DFT results

Compound & Case & Theory & Remark & Vertical ionization energy [eV] & Adiabatic ionization energy [eV] & Vertical electron affinity [eV] & Adiabatic electron affinity [eV] & Anion vertical detachment energy [eV] \\
\hline
gaseous MoCl4(NMe2) & name: tetrachloro(dimethylamido)molybdenum & PBE0-D3(BJ)//ωB97X-D3(BJ) & not checked against measurements & 8.50 & 8.26 & 3.21 & 3.47 & 3.64 \\